First-principles data

Crystal	Space group	Case	Method	Result
WCoGe	Pnma	-	MS2	DOS within ~0.4 eV of E$_F$ 0.662 states/eV per atom
V$_5$Ge$_3$	P6$_3$/mcm	-	GGA-PBEsol	DOS within ~0.4 eV of E$_F$ 0.975 states/eV per atom; electron spin polarization in an energy window around E$_F$ 0.75 %; largest atomic spin magnetic moment 0.254 μB
MoNi$_9$As$_2$	P4/mmm	+1.2% biaxial strain parallel to (110)	r2SCAN meta-GGA	DOS within ~0.4 eV of E$_F$ 0.995 states/eV per atom; E$_{strain}$ 2.943 meV/atom; average in-plane stress (tensile positive) 3.671 GPa
ordered Hf$_{0.5}$Ti$_{0.5}$Te$_2$	P$\bar{1}$	-	OFR2	DOS within ~0.4 eV of E$_F$ 0.414 states/eV per atom